Computed values

Crystal  Symmetry  System  Method  Remark  Result
TiGeO4  Cmmm  -  an optimally tuned hybrid (PBE-based, with a spin-orbit correction)  -  computed optimally tuned hybrid-functional separation between the lowest direct gap and the fundamental gap 0.00 eV
HoAlO3 (holmium orthoaluminate)  Pm-3m  -  r2SCAN meta-GGA  -  crystallographic density D_x 8.07 g/cc; energy relative to the most stable decomposition products 149 meV/atom
MgHgZn2Se4  I-42m  -  r²SCAN+rVV10  -  magnetic moment 0.00 Bohr magnetons per atom
FeAl3Si2  Pbcn  -  linear response in r²SCAN  -  electron-phonon coupling constant λ 0.51
Ba2CdGe3  Fmmm  -  r2SCAN meta-GGA  -  crystallographic density D_x 5.75 g/cc; energy relative to the most stable decomposition products 39 meV/atom; cohesive energy 3.37 eV atom⁻¹; electronic density of states at the Fermi level N(E_F) 0.51 per eV per atom
CaCu10Zn2  Fmmm  -  r²SCAN with the coupling to phonons  -  γ (r2SCAN, with SOC correction if any) 12.82 mJ/(mol K²)
HfSn2  P6222  -  r²SCAN+rVV10  -  charge-current spin polarization P_j (majority spin positive) 0.00 %; rms electron velocity at the Fermi level 7.08 10⁵ m/s; min. plasma freq. over all directions 4.37 eV; ρ × λ 16.2 10⁻¹⁶ Ω m²; resistivity–mean free path product along the most favorable axis 14.9 10⁻¹⁶ Ω m²; worst-axis ρλ product 19.7 10⁻¹⁶ Ω m²
Te2O5 (tellurium pentoxide)  P2_1  -  r²SCAN+rVV10  -  computed E_g 2.48 eV
(0001) Nb4GaC3 surface  P6_3/mmc  -  r2SCAN meta-GGA  -  surface formation energy 2.34 J/m^2
Nb3Mo3AlSn  R3  (11-23) surface  r2SCAN meta-GGA  -  surface formation energy 2.48 J/m^2
TiNi4P2  P4_2/mnm  -  r2SCAN meta-GGA  -  enthalpy of formation -0.72 eV atom⁻¹
TlTeS  P1  -  HSE06 hybrid DFT  -  computed E_g 1.30 eV
ScMoB4  Pmma  -  r2SCAN meta-GGA  -  modulus of elasticity in shear 221 GPa; E-modulus 512 GPa
MgBe2Se3  Cmc2_1  temperature: 300  Boltzmann equation in r²SCAN  -  isotropic average of the lattice thermal conductivity tensor at room temperature (Boltzmann transport, r2SCAN meta-GGA) 20.16 W/mK; minimum over directions of the lattice thermal conductivity κ_l at room temperature from r2SCAN Boltzmann transport 18.37 W/mK; ratio of maximum to minimum directional lattice thermal conductivity at room temperature from the Boltzmann transport equation with the r2SCAN functional 1.15; mean phonon Γ/ω (r2SCAN, 300 K) 0.6 %; relative coherence contribution to the lattice thermal conductivity at room temperature (r2SCAN) 0.62 %
TiNb3C4  Cmmm  -  linear response in r²SCAN  -  electron-phonon coupling constant λ 0.77
(10-12) Fe3Ni surface  P6_3/mmc  -  r2SCAN meta-GGA  perhaps lowered by a distortion  surface formation energy 2.31 J/m^2